Calculated properties

Crystal & Symmetry & Case & Theory & Remark & Result \\
\hline
BaPdAs & P$\bar{6}$m2 & (11$\bar{2}$0) face, film thickness 6.5 Å & rev-vdW-DF2 & - & electronic density of states near the Fermi level (within about 0.2 eV) 1.105 states/eV per atom \\
MgLa3AlS7 & P63 & - & DFT-HSE06 & doubtful: it includes the strain energy of another functional's geometry & ΔH$_f$ -2.1 eV/atom \\
famatinite-type Cu$_3$SbSe$_4$ & - & Pb on the Cu site (site 2 of 2), with 8.33% lead & r2SCAN+rVV10 & - & electronic density of states near the Fermi level (within about 0.4 eV) 0.395 states/eV per atom \\
IrSbS & Pca2$_1$ & (100) face, film thickness 9.0 Å & DFT-r2SCAN & - & ionization energy 5.0 eV \\
TeO$_3$ & C2/m & - & rVV10 & - & calculated lowest direct bandgap 1.755 eV \\
Zr$_3$Ge$_2$ & P4/mbm & neutral Zr vacancy (4-fold site), 30-atom host supercell, Zr-rich regime & DFT-PBEsol & - & formation energy E$_f$ 3.2 eV \\
MgIn2SnAs4 & I-42m & Pb substituting for In, 1 in 10 & r2SCAN+SOC & - & ΔE$_{sub}$ 1.5 eV \\
cesium iridium sulfide (CsIrS2) & No. 194 & S-site Sb (Sb_S), 1 of 16 replaced & r2SCANh & doubtful: the cells may be in different spin or electronic states, so their differences needn't come from the stated change & calculated max. energy gap near E$_F$ 1.306 eV; calculated energy of the lowest unoccupied state relative to the highest occupied state 0.000 eV; net spin magnetic moment per cell 0.500 μB; maximum site-projected spin moment 0.099 μB \\
ordered HfS$_{0.2}$Se$_{1.8}$ & P3m1 & neutral Se vacancy (site 5 of 9), 45-atom cell, chemical potentials of the pure elements & MACE-MPA-0+D3(BJ) (machine-learned potential) & - & formation energy E$_f$ 3.1 eV \\
Ti$_2$Te$_3$ & C2/m & (010) face, film thickness 7.5 Å & DFT-PBEsol & - & electron affinity χ 4.3 eV \\
TaPt2 & Cmcm & (001) surface, 7.1 Å film & DFT-r2SCAN & - & electronic density of states near the Fermi level (within about 0.2 eV) 0.496 states/eV per atom \\
Co$_5$Ga$_4$Ge & P4/mmm & (101) face, film thickness 11.1 Å & DFT-r2SCAN & - & electronic density of states near the Fermi level (within about 0.2 eV) 0.417 states/eV per atom; spin polarization near E$_F$ 14.87 %; maximum site-projected spin moment 1.813 μB \\